Computed values

r2SCAN+rVV10 gives orthorhombic Nb<sub>3</sub>SiTe<sub>6</sub> (space group Pnma, #62) a total spin magnetic moment with spin-orbit coupling of 0.26 μB per formula unit.
r2SCAN+U gives CuZn2SeO6 (space group C2/c) a maximum sphere-projected spin moment of 0.71 Bohr magnetons.